First-principles data

| Crystal | Space group | Case | Theory | Remark | Result |
|---|---|---|---|---|---|
| gas-phase dissociation SeEtF → SeF + C2H5 | - | - | ωB97M-V//ωB97X-D3(BJ) | not checked against measurements | BDE(0 K) 2.66 eV |
| α-cristobalite SiO2(101) with 4.9 Si-CH3 per nm² | - | surface C atom (bonded to 3 H, and to F of the adsorbate; 1.1 Å above the adsorbate-free surface's top heavy atom) beside reacted ClF3 (split into ClF (with no bond to the surface), CH3F (with CH3 from the slab, with no bond to the surface) and F (on Si)), coverage 0.61 per nm² | r2SCAN ΔSCF on r2SCAN+rVV10 geometries | its lab check passed, but had no case like this; other products may be lower | C 1s binding energy (referenced to the vacuum level of the adsorbate-free surface, calibrated to one measured line) 292.05 eV |
| amorphous InGaZnO_x (In/Ga/Zn molar ratio 2/1/2) | - | O atom (bonded to 1 In and 2 Zn at 1.90 to 2.06 Å), defect-free, quenched sample 4 | LAK on r2SCAN geometries | such values missed their lab check; a learned potential made the glass | ¹⁷O quadrupole coupling constant (C_Q) 3.61 MHz |
| rutile (titanium dioxide) | - | F incorporated on the O sublattice (F_O) | DD-RSH-CAM | this method missed its lab check on levels | ZPL energy for hole capture by the 0 charge state 3.44 eV; lattice relaxation energy for hole capture by the 0 charge state 1.18 eV; average phonon energy for hole capture in charge state 0 83 meV; lower bound to the Huang-Rhys S factor for hole capture at a centre in charge state 0 14.3; classical barrier height Eb for nonradiative h⁺ capture at q = 0 1.07 eV; emission maximum assuming radiative hole capture by a center of charge 0 2.25 eV |
| Si-for-Sc substitution at the CSL interface of Al₃Sc(111) and WC-type TaN(0001) (Ta-terminated) | - | one solute atom per 0.87 nm², matched at 1:4 surface cells, rotated by 0°, TaN strained by -1.6% and -1.6% | RPBE | not checked against measurements; an idealized interface, with no sites tried inside the TaN | E_seg at the most stable segregation site, relative to a substitutional site in bulk Al₃Sc (negative if bound) -0.96 eV |
| RuCp2 adsorbed on 4H-SiC(0001), with one OH on each top Si atom | - | coverage 1.02 per nm², intact | r2SCAN+rVV10 | not checked against measurements; an idealized termination | E_slab+ads − E_slab − E_ads,free -0.55 eV |
| the gas-phase ion-pair formation e⁻ + ZrCl2(OMe) → ZrCl(OMe)⁺ + Cl⁻ + e⁻ | - | - | r2SCAN-D4//ωB97X-D3(BJ) | not checked against measurements | thermochemical onset at 0 K 8.23 eV |
| tetragonal P42/nmc phase of ZrO₂ with Ga (3.12% of cation sites) and Sc (3.12% of cation sites), charge-balanced by vacancies on 1.56% of the O sublattice | - | stress-free, one quasi-random Zr30GaScO63 cell | r2SCAN+rVV10 | this method missed its lab check | total energy relative to the ferroelectric orthorhombic phase (Pca21) 2.0 meV per formula unit |
| tetragonal dititanium nitride (Ti₂N) | P4₂/mnm | Li diffusing by the vacancy mechanism, on Ti's site, paired with a vacancy of Ti | PBEsol on r2SCAN geometries | not checked against measurements | solute–vacancy binding enthalpy at 0 K (positive when the pair is bound) 0.26 eV |
| asymmetric 43.1° grain boundary (3 -15 5)/(13 -9 3) (Σ37) in L12 Al3Sc | - | - | r2SCAN + Landauer transport | this method missed its lab check on pure metals' clean boundaries | specific resistance 1.93 fΩ m²; mean electron reflection probability for incidence from the (3 1̄5 5) grain 52.7 %; mean electron reflection probability for incidence from the (13 9̄ 3) grain 52.0 %; specific Landauer conductance (per unit area) 0.2716 ×10¹⁵ S/m² |
| gas-phase reaction MoO2Br2 + cyclo[OSiH2OSiH2OSiH2OSiH2] → MoO2(OSiH2OSiH2OSiH2OSiH2Br)Br | - | second reactant: a molecular model of a siloxane ring of four Si; surface modeled: silica | r2SCAN-D4//ωB97X-D3(BJ) | not checked against measurements | enthalpy change of the reaction at 298 K 9.4 kJ mol⁻¹ |
| SiH₄ on Si(111) whose top Si atoms each carry one F | - | coverage 0.87 per nm², intact | RPA@PBEsol//r2SCAN+rVV10 | not checked against measurements; an idealized termination | E_slab+ads − E_slab − E_ads,free -0.09 eV |
| rutile TiO2 with 2 Sc for Ti and 1 O vacancy in 16 formula units | - | lowest arrangement found, stress-free, space group P1 | r2SCAN+rVV10 | not checked against measurements; the rutile cell can't hold a distortion that may lower it | O character of the VBM 0.98; proportion of the conduction band edge derived from titanium states 0.91; proportion of the conduction band edge derived from oxygen states 0.08 |
| pristine (100) surface of TiN | - | MoCl5 adsorbed on a full inhibitor layer of HCOOH (bound by HCOOH → CHO2* + ½ H2; 5.6 per nm²), less one molecule per cell,, 1.78 nm² cell | r2SCAN+rVV10 | - | shortest adsorbate–surface Cl–Ti distance (Cl of the adsorbate, Ti of the surface) 2.43 angstrom; height of the precursor Mo atom above the topmost heavy atom of the undisturbed layer 1.6 angstrom; net Bader charge on the adsorbed molecule -1.19 e |
| monoclinic HfO2 | P21/c | Zr on Hf's site next to interstitial H, net spin 0 μB at charge +1 and 1 μB at charge 0 | HSE06 | one charge is never the lowest (negative U); the host also self-traps holes; such values missed their lab check | full width at half maximum of the emission band at 0 K for hole capture at charge 0 0.54 eV |
| reaction Al(C2H5)2(EtCp)* → Al(C2H5)(EtCp)* + C2H5* on Al/Ir-terminated IrAl(110) | - | - | rev-vdW-DF2 | this method puts whole depositions too far uphill | energy change of the surface reaction, each species adsorbed on its own -0.23 eV |
| ion-pair production in the gas phase (e + ZnClBr → ZnCl⁺ + Br⁻ + e) | - | - | B2GP-PLYP-D3(BJ)//ωB97X-D3(BJ) | not checked against measurements | thermochemical onset at 0 K 9.49 eV |
| an O vacancy holding one H in amorphous In-Ga-Zn oxide (In:Ga:Zn = 2:1:1) | - | mean over sites, Fermi level at the conduction band minimum, against ½O2 and ½H2 | DD-PBE0 | a learned potential made the glass; not checked against measurements | charged-state formation energy (q = +1) 3.46 eV |
| dissociation of adsorbed CH₃N into adsorbed CH₂N and H on Ru(0001) | - | - | optB88-vdW//rev-vdW-DF2 | not checked against measurements | energy change of the surface reaction, each species adsorbed on its own 0.06 eV |
| Ta_Ti at the (011) twin boundary in C54 TiSi₂ | - | one solute atom per 1.13 nm², with a the shortest axis and c the longest | PBEsol | not checked against measurements | Rice-Wang ΔW_sep per solute, most favorable free-surface site on either side of the fracture (< 0 embrittling) -0.05 eV |
| cubic carbon (C) | Fd3̄m | C vacancy (Vac_C), in its lowest form at each charge | HSE06 | the spin is unsure | (0/-1) acceptor level above the valence band 2.25 eV; dε(0/-1)/dP, referenced to the VBM -1 meV/GPa; pressure coefficient of the energy separation from the (0/-1) level up to the CBM 6 meV/GPa |
| the gas-phase dissociative electron attachment e⁻ + AuMe3 → AuMe2⁻ + CH3 | - | - | ωB97M-V//ωB97X-D3(BJ) | not checked against measurements | thermochemical onset at 0 K -0.97 eV |
| wz-AlN:Mg,Si with 8.33% Mg and 8.33% Si as percentages of all cation sites | - | (0001) film at +2% biaxial strain, one quasi-random Al40Mg4Si4N48 cell, single domain | r2SCAN+rVV10 | this method missed its lab check | out-of-plane d33,f of a substrate-clamped film 6.26 pm/V |
| gaseous Zn(allyl)⁻ | - | singlet, anion of: (allyl)zinc | ωB97X-D3(BJ) | - | Hirshfeld charge on Zn -0.33 e; Hirshfeld fragment charge q(allyl) -0.67 e |
| rutile TiO₂/HfO₂ (100) superlattice | - | 3 and 1 cation planes in turn, stress-free, space group P2, the ideal rutile cell's axes | LDA | the same calculation in PBEsol on the r2SCAN+rVV10 structure missed its lab check | a-axis high-frequency permittivity ε∞ 6.57; ε^∞_bb 6.65; ε^∞_cc 7.53 |
| hydroxylated m-ZrO₂(1̄11), bridging OH coverage 4.5 nm⁻² | - | HfCl4 adsorbed on a full inhibitor layer of acetylacetone (enol) (bound by Hacac + OH* → C5H7O2* + H2O; 3.0 per nm²), 1.33 nm² cell, gas at 10 Pa | transition-state theory on optB88-vdW//r2SCAN+rVV10 | not checked against measurements; the adsorbed precursor has a lower state, perhaps behind a barrier; with estimated vibrations | log10 of the equilibrium fractional coverage by the intact molecule at 250 °C, ignoring reactions -8.7 |
| layered hexagonal (held flat) AlN with Er on 16.7% of the cation sites | - | stress-free, one quasi-random Al40Er8N48 cell | r2SCAN+rVV10 | - | cell volume normalized per cation site 21.71 Å3; axial ratio 1.285 |
| Hf₀.₅Zr₀.₅O₂ in the tetragonal P42/nmc phase with 12.5% titanium substitution on the cation sublattice | - | stress-free, one quasi-random Hf14Zr14Ti4O64 cell | HSE06 on r2SCAN+rVV10 geometries | not checked against measurements; the tetragonal cell is distorted, and is tetragonal only on average | ΔE_HOMO relative to the polar Pca2_1 phase, aligned at the anions -0.11 eV; conduction band minimum relative to that of the polar Pca21 phase (aligned at the anions) 0.15 eV |
| a-InGaZnO₄ (low density, 4.75 g/cc) | - | O atom (bonded to 1 In, 1 Ga and 1 Zn at 1.83 to 2.04 Å), defect-free, quenched sample 3 | r²SCAN | such values missed their lab check; a learned potential made the glass | ¹⁷O quadrupole coupling constant (C_Q) 5.02 MHz; asymmetry ηQ of the quadrupole coupling tensor 0.32 |
| aqueous GeH(SiH₃)(OH)-SiH₃ + HF reaction (Ge–Si cleavage, SiGe cluster model) | - | 3 further explicit waters, etchant at 1 mol/L, associative path | LC-ωPBE-D3(BJ)/SMD//B3LYP-D4 | this method missed its lab check | G_rel of the reactant complex (RC) at 25 °C, with the infinitely separated reactants set to zero 14.8 kJ mol⁻¹; Gibbs activation energy ΔG‡ of TS1 measured from the separate reactants (4 H transfers with formation of the Ge-F bond, 25 °C) 60.5 kJ mol⁻¹; Gibbs free energy of the intermediate (adduct) relative to the separated reactants at 25 °C 9.0 kJ mol⁻¹; free energy at 25 °C of the transition state TS2 for Ge–Si cleavage with 2-fold H transfer relative to the reactants at infinite separation 167.8 kJ mol⁻¹; ΔG(separated reactants → product complex) at 25 °C -2.9 kJ mol⁻¹ |
| α-quartz germania | P3₁21 | F incorporated on the O sublattice (F_O), charge 0, spin 1/2, about C1 symmetry, nucleus: F with 1 Ge at 1.74 Å, part of the defect, 2.49 Å from the atom with the most spin | r2SCAN on HSE06 geometries | this charge is never the stable one; in a test radical the isotropic part was over 25% off the all-electron value | a_iso(¹⁹F) 732 MHz; anisotropic ¹⁹F hyperfine constant b (A∥ = a + 2b) 113 MHz |
| Al on Ga's site near the interface of amorphous Al2O3 on amorphous InGaZnO4 | - | 0.4 Å into the amorphous InGaZnO4 from interface 1 | HSE06 | one site in one model; shallow levels aren't counted | stable charge state across the a-InGaZnO₄ band gap 0.00 e |